DFT results

## cubic Ni (Fm3̄m, No. 225), isolated [111] nanowire with a diameter of 0.47 nm, made, 10 atoms/cell
RPBE on rescaled PBEsol geometries results
remark: this method missed its lab check on elements' work functions
work function: 4.21 eV

## initially bare Pd(111), after adsorbing 11.4 O per nm², 0.79 nm² cell
rev-vdW-DF2//r2SCAN+rVV10 results
remark: a rebuilt layer, which a real surface needn't reach; its electronic state is in doubt; r2SCAN+rVV10 missed its lab check on level shifts; r2SCAN+rVV10's magnetism here may be an artefact
work function: 6.39 eV
work function shift with respect to the unmodified surface: 0.89 eV

## orthorhombic ZrSi₂ (Cmcm, No. 63), freestanding 4.71-nm-thick (010)-oriented thin film, 31 atomic layers thick, Si surface and Zr subsurface layers on each side, 2.14 Å apart before relaxation
RPBE on rescaled r2SCAN geometries results
remark: this method missed its lab check on elements' work functions
work function: 5.17 eV

## an adlayer of NH on Al-terminated D023-ZrAl3(110), 1.47 nm² cell
rev-vdW-DF2 results
electron work function at a surface coverage of 0.7 nm⁻²: 4.11 eV
mean Bader partial charge summed over each adsorbate, at 0.7 adsorbates per square nanometer: -1.55 e
electron work function at a surface coverage of 2.0 nm⁻²: 3.83 eV
mean Bader partial charge summed over each adsorbate, at 2.0 adsorbates per square nanometer: -1.55 e
electron work function at a surface coverage of 4.1 nm⁻²: 3.56 eV
electron work function at a surface coverage of 6.1 nm⁻²: 3.35 eV

## trigonal Ta₂N (P3̄m1, No. 164), isolated [101̄0] nanowire with a diameter of 0.82 nm, made, 21 atoms per unit cell, composition Ta₁₄N₇
RPBE on rescaled r2SCAN geometries results
remark: this method missed its lab check on elements' work functions
work function: 3.72 eV

## TaN (Fm-3m), free-standing 0.88 nm thick (100) film, 4 atomic layers
PBEsol on rescaled r2SCAN geometries results
remark: this method missed its lab check on elements' work functions
work function: 3.15 eV

## cubic Al₂Sc (Fd3̄m, No. 227), freestanding 2.4-nm-thick (111)-oriented thin film, 21 atomic layers thick, Al surface and Sc subsurface layers on each side, 1.64 Å apart before relaxation
RPBE on rescaled r2SCAN geometries results
remark: this method missed its lab check on elements' work functions
work function: 4.24 eV

## SiF overlayer on Ir(100), supercell area of 1.19 nm²
rev-vdW-DF2 results
electron work function at a surface coverage of 8.4 nm⁻²: 6.57 eV
mean Bader partial charge summed over each adsorbate, at 8.4 adsorbates per square nanometer: 1.03 e
electron work function at a surface coverage of 10.1 nm⁻²: 6.45 eV
mean Bader partial charge summed over each adsorbate, at 10.1 adsorbates per square nanometer: 1.14 e
electron work function at a surface coverage of 10.9 nm⁻²: 6.38 eV
mean Bader partial charge summed over each adsorbate, at 10.9 adsorbates per square nanometer: 1.19 e

## Nb3Al (Pm-3n), free-standing 1.5 nm thick (100) film, 11 atomic layers, both faces Al/Nb-terminated
r2SCAN results
remark: this method missed its lab check on elements' work functions; magnetic here, unlike the bulk, perhaps spuriously
work function: 4.20 eV

## bare Rh(100) following nitrogen adsorption, 3.5 × 10¹⁴ cm⁻² N added, 1.15 nm² supercell
RPBE//r2SCAN+rVV10 results
remark: r2SCAN+rVV10 missed its lab check on level shifts
work function: 5.08 eV
work function shift with respect to the unmodified surface: 0.16 eV

## cubic OsSi (Pm3̄m, No. 221), isolated [110] nanowire with a diameter of 1.18 nm, made, 36 atoms per unit cell, composition Os₁₈Si₁₈
PBEsol on rescaled r2SCAN geometries results
remark: this method missed its lab check on elements' work functions
work function: 4.89 eV

## Ni2Al3 (P-3m1), free-standing 1.8 nm thick (10-10) film, 16 atomic layers, both faces Al-terminated
r2SCAN results
remark: this method missed its lab check on elements' work functions
work function: 4.02 eV